Calculated properties

1. In-Ga-O in the amorphous phase (In:Ga at. ratio 2:1), O atom (bonded to 2 In and 1 Ga; 3.80 Å from the defect) at interstitial H (charge -1; as H on metal; nearest metals In at 1.7 Å, Ga at 2.6 Å, In at 2.8 Å, In at 3.0 Å and In at 3.4 Å): HSE06 on r2SCAN geometries (remark: such values missed their lab check; a learned potential made the glass; usually not the lowest form at this charge; includes a lasting rearrangement of the glass) ¹⁷O quadrupolar coupling constant C_Q 2.70 MHz
2. In-Ga-O in the amorphous phase (In:Ga at. ratio 1:5), O atom (bonded to 3 Ga; 2.96 Å from the defect) at an O vacancy (charge 0; the missing O was bonded to 3 Ga; nearest metals Ga at 1.4 Å, Ga at 1.6 Å, Ga at 2.8 Å, Ga at 3.2 Å and Ga at 3.4 Å): HSE06 on r2SCAN geometries (remark: such values missed their lab check; a learned potential made the glass) ¹⁷O quadrupolar coupling constant C_Q 4.21 MHz
3. In-Ga-O in the amorphous phase (In:Ga at. ratio 1:2), O atom (bonded to 2 Ga; 3.56 Å from the defect) at an O vacancy (charge 0; the missing O was bonded to 2 In and 1 Ga; nearest metals Ga at 1.5 Å, In at 1.8 Å, In at 2.3 Å, Ga at 3.4 Å and Ga at 3.4 Å): r2SCAN (remark: such values missed their lab check; a learned potential made the glass; the sign means little, as η is near 1) ¹⁷O quadrupolar coupling constant C_Q -5.14 MHz, η (EFG) 0.93
4. Ga-Zn-O in the amorphous phase (Ga:Zn at. ratio 2:1), O atom (bonded to 1 Ga and 2 Zn; 2.99 Å from the defect) at interstitial H (charge +1; as a hydroxyl; nearest metals Ga at 2.3 Å, Zn at 2.4 Å, Ga at 2.5 Å, Ga at 2.5 Å and Zn at 2.6 Å): HSE06 on r2SCAN geometries (remark: such values missed their lab check; a learned potential made the glass) ¹⁷O quadrupolar coupling constant C_Q 3.03 MHz
5. amorphous In-Zn oxide (In:Zn = 1:3), O atom (bonded to 1 In and 3 Zn; 3.34 Å from the defect) at an O vacancy holding one H (charge +1; as H on metal; the missing O was bonded to 2 In and 2 Zn; nearest metals Zn at 1.9 Å, Zn at 2.2 Å, In at 2.4 Å, In at 2.4 Å and Zn at 3.1 Å): r2SCAN (remark: such values missed their lab check; a learned potential made the glass) ¹⁷O quadrupolar coupling constant C_Q -2.64 MHz, η (EFG) 0.39
6. amorphous 2:3:1 indium-gallium-zinc oxide, O atom (bonded to 1 In and 2 Ga; 2.57 Å from the defect) at interstitial H (charge -1; as H on metal; nearest metals In at 1.9 Å, In at 2.0 Å, Ga at 2.7 Å, In at 3.1 Å and Zn at 3.2 Å): HSE06 on r2SCAN geometries (remark: such values missed their lab check; a learned potential made the glass; usually not the lowest form at this charge; includes a lasting rearrangement of the glass) ¹⁷O quadrupolar coupling constant C_Q 5.54 MHz
7. InGaZnO4 (amorphous), O atom (bonded to 2 Ga and 1 Zn; 2.58 Å from the defect) at an O vacancy (charge +2; the missing O was bonded to 1 In, 1 Ga and 2 Zn; nearest metals Zn at 2.2 Å, Zn at 2.4 Å, Ga at 2.5 Å, In at 2.6 Å and Ga at 3.5 Å): LAK on r2SCAN geometries (remark: such values missed their lab check; a learned potential made the glass) ¹⁷O quadrupolar coupling constant C_Q 3.64 MHz
8. In-Zn-O in the amorphous phase (In:Zn at. ratio 2:1), O atom (bonded to 2 In and 2 Zn at 1.94 to 2.24 Å) (the lower in coupling of 2 such), melt-quench model no. 7, without defects: LAK on r2SCAN geometries (remark: such values missed their lab check; a learned potential made the glass) ¹⁷O quadrupolar coupling constant C_Q -2.20 MHz
9. amorphous 3:2:1 indium-gallium-zinc oxide, O atom (bonded to 1 In and 2 Ga at 1.86 to 2.15 Å), melt-quench model no. 8, without defects: r2SCAN with semicore states (remark: such values missed their lab check; a learned potential made the glass) ¹⁷O quadrupolar coupling constant C_Q 6.01 MHz
10. amorphous 3:1:1 indium-gallium-zinc oxide, O atom (bonded to 3 In; 2.64 Å from the defect) at interstitial H (charge -1; as H on metal; nearest metals Zn at 1.7 Å, In at 1.8 Å, Zn at 2.8 Å, Ga at 3.1 Å and In at 3.2 Å): HSE06 on r2SCAN geometries (remark: such values missed their lab check; a learned potential made the glass; usually not the lowest form at this charge) ¹⁷O quadrupolar coupling constant C_Q 5.91 MHz
11. Ga-Zn-O in the amorphous phase (Ga:Zn at. ratio 5:1), O atom (bonded to 3 Ga; 3.73 Å from the defect) at interstitial H (charge -1; as H on metal; nearest metals Ga at 1.6 Å, Ga at 2.3 Å, Ga at 2.6 Å, Ga at 3.0 Å and Ga at 3.2 Å): r2SCAN (remark: such values missed their lab check; a learned potential made the glass; usually not the lowest form at this charge) ¹⁷O quadrupolar coupling constant C_Q 3.97 MHz, η (EFG) 0.58
12. In-Ga-O in the amorphous phase (In:Ga at. ratio 1:1), O atom (bonded to 1 In and 2 Ga; 2.57 Å from the defect) at an O vacancy holding one H (charge -1; as H on metal; the missing O was bonded to 3 In and 1 Ga; nearest metals In at 1.6 Å, Ga at 1.7 Å, In at 2.4 Å, In at 2.4 Å and Ga at 3.6 Å): HSE06 on r2SCAN geometries (remark: such values missed their lab check; a learned potential made the glass; metals trap two of the electrons, and in HSE06 such forms are almost never as stable as charge +1) ¹⁷O quadrupolar coupling constant C_Q 4.26 MHz
13. amorphous 1:2:1 indium-gallium-zinc oxide, O atom (bonded to 1 In and 2 Ga; to 1 In, 2 Ga and 1 Zn without the defect; 3.48 Å from the defect) at interstitial H (charge -1; as a hydroxyl; nearest metals Zn at 2.2 Å, Ga at 2.2 Å, In at 2.7 Å, Zn at 2.8 Å and Ga at 3.1 Å): r2SCAN (remark: such values missed their lab check; a learned potential made the glass; metals trap two of the electrons, and in HSE06 such forms are almost never as stable as charge +1) ¹⁷O quadrupolar coupling constant C_Q 5.52 MHz, η (EFG) 0.40
14. Ga-Zn-O in the amorphous phase (Ga:Zn at. ratio 1:1), O atom (bonded to 3 Ga; to 2 Ga without the defect; 2.61 Å from the defect) at interstitial H (charge -1; as H on metal; nearest metals Ga at 1.5 Å, Zn at 2.1 Å, Ga at 2.7 Å, Zn at 2.9 Å and Ga at 3.1 Å): r2SCAN (remark: such values missed their lab check; a learned potential made the glass; usually not the lowest form at this charge; the sign means little, as η is near 1) ¹⁷O quadrupolar coupling constant C_Q 3.23 MHz, η (EFG) 0.97
15. amorphous 1:4:1 indium-gallium-zinc oxide, O atom (bonded to 1 In and 2 Ga; 2.96 Å from the defect) (the lower in coupling of 2 such) at an O vacancy (charge +2; the missing O was bonded to 1 In, 2 Ga and 1 Zn; nearest metals In at 2.4 Å, Ga at 2.5 Å, Zn at 2.7 Å, Ga at 2.8 Å and Zn at 3.2 Å): HSE06 on r2SCAN geometries (remark: such values missed their lab check; a learned potential made the glass; includes a lasting rearrangement of the glass; the sign means little, as η is near 1) ¹⁷O quadrupolar coupling constant C_Q 5.97 MHz
16. amorphous 2:1:3 indium-gallium-zinc oxide, O atom (bonded to 2 In and 2 Zn; 3.45 Å from the defect) at interstitial H (charge -1; as a hydroxyl; nearest metals Zn at 2.6 Å, Zn at 2.6 Å, In at 2.6 Å, In at 2.8 Å and In at 2.8 Å): r2SCAN (remark: such values missed their lab check; a learned potential made the glass; it may ionize in a larger cell; metals trap two of the electrons, and in HSE06 such forms are almost never as stable as charge +1; includes a lasting rearrangement of the glass; the sign means little, as η is near 1) ¹⁷O quadrupolar coupling constant C_Q 1.69 MHz, η (EFG) 0.90
17. amorphous 10:1:1 indium-gallium-zinc oxide, O atom (bonded to 2 In and 1 Ga; 2.74 Å from the defect) at an O vacancy with one H 2.1 Å away (charge -1; as H on metal; the missing O was bonded to 3 In and 1 Zn; the metals nearest to the vacant site are In at 1.6 Å, In at 1.8 Å, Zn at 2.4 Å, In at 2.8 Å and In at 3.5 Å): LAK on r2SCAN geometries (remark: such values missed their lab check; a learned potential made the glass; it may ionize in a larger cell; metals trap two of the electrons, and in HSE06 such forms are almost never as stable as charge +1) ¹⁷O quadrupolar coupling constant C_Q 3.45 MHz
18. amorphous 4:1:1 indium-gallium-zinc oxide, O atom (bonded to 2 In, 1 Ga and 1 Zn; 3.68 Å from the defect) at an O vacancy with one H 4.1 Å away (charge -1; as H on metal; the missing O was bonded to 3 In and 1 Ga; the metals nearest to the vacant site are In at 1.6 Å, In at 1.7 Å, In at 2.5 Å, In at 3.3 Å and In at 3.4 Å): HSE06 on r2SCAN geometries (remark: such values missed their lab check; a learned potential made the glass; it may ionize in a larger cell; metals trap two of the electrons, and in HSE06 such forms are almost never as stable as charge +1) ¹⁷O quadrupolar coupling constant C_Q 4.75 MHz